Simulation summary

Calculations on Mg2CoV2O8 (Cmce) with HSE yield a largest sphere-integrated Co moment magnitude of 2.60 μB. With r²SCAN+rVV10, we obtain for C20H16N2O8 (P-1) a calculated bandgap energy of 2.04 eV. With r²SCAN, we obtain for the Mössbauer signal from 119Sn nuclei in SnScCuS3 (P2_1/m) a Sn Mössbauer shift δ (w.r.t. CaSnO3 or SnO2) of 4.04 mm/s, a Sn quadrupole splitting of -0.26 mm/s, a principal EFG component V_zz at the Sn site of 3.18 ×10²¹ V/m² and an asymmetry parameter of the electric field gradient at Sn of 0.08. Calculations on CrPSe2S2 (C2/m) with r²SCAN+rVV10 yield a B_0 of 30 GPa. With r²SCAN, we obtain for MgAuGa2 (Cmcm) a 5d-projected electron count per Au site in the occupied bands of 9.5, a centroid of the occupied Au 5d PDOS (E_F = 0) of -5.87 eV, a 4s-projected electron count per Ga site in the occupied bands of 1.3, a centroid of the occupied Ga 4s PDOS (E_F = 0) of -6.72 eV, a 4p-projected electron count per Ga site in the occupied bands of 2.6 and a centroid of the occupied Ga 4p PDOS (E_F = 0) of -3.83 eV. With r²SCAN, we obtain for NbSi (P2_13) a cell volume per atom of 16.0 A^3/atom. Calculations on NpSrLi2F8 (C2) with r²SCAN+U yield an average Bader volume of Li of 3.1 Å3, an average Bader volume of Sr of 15.8 Å3, an average Bader volume of Np of 15.2 Å3 and an average Bader volume of F of 15.0 Å3. Calculations on ZnIrSc2 (Fm-3m) with r²SCAN yield a 3d-projected electron count per Sc site in the occupied bands of 2.0, a centroid of the occupied Sc 3d PDOS (E_F = 0) of -2.27 eV, a 5d-projected electron count per Ir site in the occupied bands of 8.1, a centroid of the occupied Ir 5d PDOS (E_F = 0) of -2.88 eV, a 3d-projected electron count per Zn site in the occupied bands of 9.9 and a centroid of the occupied Zn 3d PDOS (E_F = 0) of -7.50 eV. Calculations on C4H10N2O10Zn (C2/c) with r²SCAN+rVV10 yield an electron effective mass at 11° from the c axis of 10 m_0, an effective mass of conduction electrons along a direction inclined 11° to the reciprocal lattice vector a* of 17 m_0 and a m_e*[010] of 26 m_0. With r²SCAN, we obtain for TaCaSbO6 (P-31c) a 2p-projected electron count per O site in the occupied bands of 5.0 and a mean energy of the filled oxygen 2p states measured from the valence band edge of -1.82 eV. Calculations on MnLiTeO6 (P312) with r²SCAN yield a 2p-projected electron count per O site in the occupied bands of 4.9 and a centroid of the occupied O 2p PDOS (E_F = 0) of -2.66 eV. With r²SCAN, we obtain for Sc2Mg2Tc (I4/mmm) a formation energy per atom of -0.18 eV atom⁻¹. Calculations on ordered Hg0.8Cd0.2Se (I-4m2) with r²SCAN+rVV10 yield a modulus of rigidity of 12.7 GPa, a Young's modulus of elasticity of 35.3 GPa, a transverse contraction ratio of 0.39, a calculated density of 7.53 g/cm^3, a hydrostatic bulk modulus of 51.5 GPa and a universal anisotropy index A^U of 1.8. With r²SCAN, we obtain for Zn3AuAg (Cmcm) a real part ε_1 of the complex permittivity for 633 nm light of -18 and an imaginary part of the relative permittivity at 633 nm of 20. With r²SCAN, we obtain for YCaPS (R3m) a valence-band separation E_v1 − E_v2 of 0.00 eV. With r²SCAN, we obtain for Pt2RuSc3 (P-3m1) a principal EFG component V_zz at the Ru site of 0.02 ×10²¹ V/m². With r²SCAN, we obtain for VTiLaO6 (P3) a 5d-projected electron count per La site in the occupied bands of 1.0, a mean energy of the filled lanthanum 5d states measured from the valence band edge of -2.59 eV, a 4f-projected electron count per La site in the occupied bands of 0.2, a mean energy of the filled lanthanum 4f states measured from the valence band edge of -1.47 eV, a 3d-projected electron count per Ti site in the occupied bands of 2.0 and a mean energy of the filled titanium 3d states measured from the valence band edge of -2.61 eV. With r²SCAN, we obtain for MgCo2B6 (Immm) a plasma frequency of 1.61 eV, a Fermi velocity v_F (rms) of 2.12 ×10⁵ m/s, a product of resistivity and mean free path of 46.2 ×10⁻¹⁶ Ω m², a smallest principal plasma frequency of 1.21 eV, an ω_p,max of 1.94 eV and a figure of merit ρλ along the optimal transport axis of 40.1 ×10⁻¹⁶ Ω m². With r²SCAN, we obtain for NaCaLaF6 (P3) a modulus of rigidity of 39.8 GPa, a Young's modulus of elasticity of 102 GPa, a transverse contraction ratio of 0.28, a calculated density of 4.40 g/cm^3, a hydrostatic bulk modulus of 78.3 GPa and a universal anisotropy index A^U of 0.06. With r²SCAN, we obtain for Sn7Cu2Ba6 (C2/m) an average Bader charge of Ba of 1.18 e, an average Bader charge of Cu of -0.34 e and an average Bader charge of Sn of -0.92 e. Calculations on Pa3Ru2RhGa3 (P-62m) with r²SCAN yield a reflectance trough wavelength of 570 nm and a reflectivity at the dip of 50 %. Calculations on MgP4O6Cl10 (P-1) with r²SCAN+rVV10 yield an elastic constant C11 of 33.8 GPa, an elastic constant C12 of 5.1 GPa, an elastic constant C13 of 4.9 GPa, an elastic constant C22 of 12.3 GPa, an elastic constant C23 of 8.4 GPa and an elastic constant C33 of 17.8 GPa. Calculations on CrHoO4F (C2/m) with r²SCAN yield a m_e* (DOS) of 2.2 m_0, an effective conduction band density of states (300 K) of 8e+19 cm⁻³, a CB1–CB2 separation of 0.13 eV, an effective mass of holes of 7.7 m_0, a m*_DOS,h of 12 m_0 and a VB effective density of states at room temperature of 1e+21 cm⁻³. Calculations on RbCuC2O6 (R-3) with r²SCAN yield an energy above the convex hull of 16 meV atom⁻¹, a cohesive energy per atom of 5.05 eV atom⁻¹ and a calculated density of 3.50 g/cm^3.